With DFT-r2SCAN, we obtain for a Ti vacancy in a stack of monoclinic ZrO2(010) between TiN(001) electrodes with 5.5 more O per nm² (4.3 Å inside the electrode from interface 1, at a site bonded to 6 N, 9.2×10¹³ per cm²) (remark: one site in one model; only its sign was checked against measurements) a shift of the electron barrier (positive if the effective work function rises) of 0.02 eV.